## C4H5N3O2 [P1], at 2 GPa
BLYP+D3 results
hole effective mass mh* harmonically averaged over directions: 1.377 m_e

## BiF6NS2 [Cmmm]
PBEsol+D3 results
remark: doubtful
hole effective mass mh* harmonically averaged over directions: 5.087 m_e

## AlAuGeSe4 [I-4], on the lattice of AuAlSiSe4
TASK results
remark: doubtful
hole effective mass mh* harmonically averaged over directions: 1.375 m_e

## Al5As3NP [Imm2]
r2SCAN results
hole effective mass mh* harmonically averaged over directions: 0.320 m_e

## HfS3Se3Zr2 [Cm], +1.6% biaxial strain in the (001) plane
HLE16 results
hole effective mass mh* harmonically averaged over directions: 1.086 m_e

## C9H6AuClN3PS3 [P-1], at 2 GPa
r2SCAN+D3(BJ) results
hole effective mass mh* harmonically averaged over directions: 1.576 m_e

## COS [R3m], +2% biaxial strain in the (10-10) plane
rev-vdW-DF2 results
remark: doubtful
hole effective mass mh* harmonically averaged over directions: 3.682 m_e

## MoS3 [P63]
r2SCAN results
remark: doubtful
hole effective mass mh* harmonically averaged over directions: 3.053 m_e

## Cd4PbSe5 [Imm2], -4.5% uniaxial strain along [001]
r2SCAN results
remark: doubtful
hole effective mass mh* harmonically averaged over directions: 3.652 m_e

## Hg2MgTe4Zn [P3m1]
r2SCAN results
hole effective mass mh* harmonically averaged over directions: 0.148 m_e

## F6Se [Im-3m], at 6 GPa
r2SCAN+D3(BJ) results
remark: doubtful
hole effective mass mh* harmonically averaged over directions: 4.514 m_e

## AuCl3Mg [R-3]
r2SCAN results
remark: doubtful: it relaxed to a cell whose proportions differ from the given one's by over 8%
hole effective mass mh* harmonically averaged over directions: 7.827 m_e

## PbSe2Te2Zn3 [Pmm2], on the lattice of CdZn3Se2Te2
optB88-vdW results
remark: doubtful
hole effective mass mh* harmonically averaged over directions: 0.329 m_e

## BeCd3SeTe3 [Amm2]
r2SCAN results
hole effective mass mh* harmonically averaged over directions: 0.258 m_e
isotropic shear modulus μ (Hill approximation): 18.02 GPa
Hill-averaged Young's modulus: 47.91 GPa
polycrystalline Poisson's ratio ν (Hill average): 0.329
longitudinal sound speed in the polycrystalline material: 3.574 km/s

## Pd2Si2TiZr [P-4m2]
vdW-DF-cx results
hole effective mass mh* harmonically averaged over directions: 0.759 m_e

## C2H6Hg [P21/c]
rVV10 results
remark: doubtful
hole effective mass mh* harmonically averaged over directions: 2.495 m_e

## Hg2S4SeZn3 [I-4m2]
MGGAC results
hole effective mass mh* harmonically averaged over directions: 0.360 m_e

## BGa2N3 [Imm2], at 7.5 GPa
PBEsol results
hole effective mass mh* harmonically averaged over directions: 0.507 m_e

## Be2Cd3SSe4 [I-4m2], +3% biaxial strain in the (001) plane
PBEsol results
hole effective mass mh* harmonically averaged over directions: 0.281 m_e
ΔE vs. the undeformed cell: 7.846 meV per atom
mean in-plane stress σ∥ (positive = tensile): 1.895 GPa

## Sr2NCl [Fd-3m]
OFR2 results
remark: doubtful
hole effective mass mh* harmonically averaged over directions: 2.004 m_e

## AlLaO5Si [C2/c]
PBEsol results
remark: doubtful
hole effective mass mh* harmonically averaged over directions: 2.974 m_e

## cinnabar-type HgSe, on the lattice of HgS
rev-vdW-DF2 results
hole effective mass mh* harmonically averaged over directions: 0.580 m_e
experiment: unstrained HgSe (zinc blende, F-43m): hole mass 0.78 m_e

## C5FeO5 [C2/c]
rVV10 results
remark: doubtful
hole effective mass mh* harmonically averaged over directions: 5.873 m_e

## C10H8I2N2Ni [C2/c]
TASK results
remark: doubtful
hole effective mass mh* harmonically averaged over directions: 5.766 m_e

## Cl3LiZn [Cmc21]
r2SCAN+D3(BJ) results
hole effective mass mh* harmonically averaged over directions: 1.353 m_e

## O3PbZr [R-3], +1.5% uniaxial strain along [0001]
PBEsol results
remark: doubtful: it relaxed to a cell whose proportions differ from the given one's by over 8%
hole effective mass mh* harmonically averaged over directions: 0.972 m_e
ΔE vs. the undeformed cell: -0.077 meV per atom
uniaxial stress (tension positive): 0.133 GPa

## C2H4As4 [Cc]
TM results
remark: doubtful
hole effective mass mh* harmonically averaged over directions: 1.269 m_e

## Br2IRb [R-3m]
SCAN results
remark: doubtful
hole effective mass mh* harmonically averaged over directions: 2.210 m_e

## C2H4N2NiO4 [P21/c]
HSE06 results
remark: not the ground state
hole effective mass mh* harmonically averaged over directions: 4.474 m_e
largest on-site spin moment: 1.752 Bohr magnetons

## AgGeInS4 [I-4]
r2SCAN results
remark: doubtful
hole effective mass mh* harmonically averaged over directions: 1.022 m_e

## CdO3Ti [I4/mcm]
r2SCAN results
remark: doubtful
hole effective mass mh* harmonically averaged over directions: 1.827 m_e

## InO4ScZn [R3m], +1% biaxial strain in the (0001) plane
optB86b-vdW results
hole effective mass mh* harmonically averaged over directions: 2.278 m_e